DFT results

## BMe3 adsorbed on bare Si(100), with buckled dimers (p(2×2)), coverage 0.85 per nm², reacted: split into BC2H6 (on Si) and CH3 (on Si), 1 B-C bond opened
RPBE-D3//r²SCAN+rVV10 results
remark: the same calculation in r2SCAN+rVV10 missed its lab check; other products may be lower
reactive adsorption energy from the gas (negative if exothermic): -1.78 eV

## MgCp2 adsorbed on dried amorphous SiO2, with strained, exposed Si and 1.4 free OH per nm², coverage 0.69 per nm², reacted: split into MgC5H5 (on O) and C5H5 (on Si), 5 Mg-C bonds opened
RPBE-D3//r²SCAN+rVV10 results
remark: the same calculation in r2SCAN+rVV10 missed its lab check; one small patch, and a learned potential made the glass; the surface is metastable, as it has a lower form; other products may be lower
reactive adsorption energy from the gas (negative if exothermic): -2.38 eV